Calculated properties

Compound	Space group	System	Theory	Remark	Result
LiTaO3	R3c	LiNbO3-type structure, in compression along [2-1-10], other stresses relaxed	RPBE	-	compressive load per unit instantaneous area at 12% axial shortening 19.3 GPa; compressive load per unit instantaneous area at 13% axial shortening 19.1 GPa; compressive load per unit instantaneous area at 14% axial shortening 14.3 GPa
Rh (rhodium metal)	#225	in compression along [100], other stresses relaxed	PBEsol	past the first instability in r2SCAN	compressive load per unit instantaneous area at 12% axial shortening 33.9 GPa; compressive load per unit instantaneous area at 14% axial shortening 32.9 GPa
NiAl	Pm-3m	in compression along [110], other stresses relaxed	RPBE	-	compressive load per unit instantaneous area at 12% axial shortening 14.3 GPa; compressive load per unit instantaneous area at 13% axial shortening 14.3 GPa; compressive load per unit instantaneous area at 14% axial shortening 14.2 GPa; compressive load per unit instantaneous area at 16% axial shortening 12.9 GPa